Computed values

Crystal	Symmetry	Method	Result
intermetallic Mo4Cr	I4/m, tetragonal	r²SCAN	4d-projected local density of states at the Fermi level per eV per molybdenum atom 0.30; 3d-projected local density of states at the Fermi level per eV per chromium atom 0.46
Ba3GaO4F	I4/mcm, tetragonal	r²SCAN	calculated slope of the minimum direct gap vs. ln(V/V0) -2.90 eV; bulk modulus (K) 84.1 GPa
intermetallic Pd4Pt3Sn	C2/m, monoclinic	r²SCAN	incompressibility 207 GPa
intermetallic Y2Ag2In	P4/mbm, tetragonal	r²SCAN	Ag–Ag nearest-neighbor distance 2.80 angstrom; closest Y–Ag contact distance 2.96 angstrom; closest Ag–In contact distance 3.08 angstrom
C11H19NO8	P21	r2SCAN+rVV10	electron DOS effective mass 14 m₀; conduction band effective density of states Nc at 300 K 1.3e+21 cm^-3; energy of the next conduction band above the lowest one 0.00 eV; hole effective mass 47 m₀; hole density-of-states effective mass 16 m₀; valence band effective density of states Nv at 300 K 1.5e+21 cm^-3
Ba2SnTe2Se2	P21/m, monoclinic	r²SCAN	r2SCAN gap without SOC 1.06 eV
intermetallic Zr3Ni2PdAl3	P-62m, hexagonal	r²SCAN	per-atom electron population of the occupied Zr(4d) states 3.1; band center ε_4d − EF of occupied Zr states -2.31 eV; per-atom electron population of the occupied Ni(3d) states 8.8; band center ε_3d − EF of occupied Ni states -2.36 eV; per-atom electron population of the occupied Pd(4d) states 9.3; band center ε_4d − EF of occupied Pd states -4.43 eV
lithium thallium zinc chloride (LiTlZnCl4)	P21/m, monoclinic	r2SCAN+rVV10	closest Zn–Cl contact distance 2.22 angstrom; closest Li–Cl contact distance 2.36 angstrom; closest Tl–Cl contact distance 3.18 angstrom
intermetallic HfPd6Cu5	Cmmm, orthorhombic	r²SCAN	calculated band gap including spin-orbit coupling 0.00 eV
intermetallic Ti2PdAl8	P4/mmm, tetragonal	r²SCAN	reflectivity at 450 nm 51 %; reflectivity at 550 nm 50 %; reflectivity at 633 nm 51 %; reflectivity at 650 nm 50 %
thallium nickel protactinium oxide (Tl3Ni2PaO6)	C2/m, monoclinic	r2SCAN+U	electron effective mass m* 0.46 m₀
Mg2IrPt9	P4/mmm	r²SCAN	density of electronic states at εF 0.83 per eV per atom
Sr2Ge2S5	P21/c, monoclinic	r2SCAN shifted to the HSE06 gap	static index of refraction (electronic only) 2.35; high-frequency dielectric constant 5.51; n(589 nm) 2.47; optical birefringence (λ → ∞) 0.024; birefringence (λ = 589 nm) 0.038; Abbe value 13
LiTlO2	I41/amd	r2SCAN + SOC	valence-band spin splitting Δv 0.00 meV; valence-band spin-splitting constant 0.00 eV Å; conduction-band spin splitting Δc 0.00 meV; conduction-band spin-splitting constant α 0.00 eV Å
Ti2CrIr	P4/mmm	r²SCAN	net spin moment 0.22 μB per atom
MgZnFe4O8	R3m	r2SCAN+U	B/G 2.33; longitudinal elastic wave velocity (vl) 7.65 km s⁻¹; speed of sound (transverse waves) 4.00 km s⁻¹; Debye sound velocity vD 4.48 km s⁻¹; Debye temperature 606 K; κ_min 1.8 W/m-K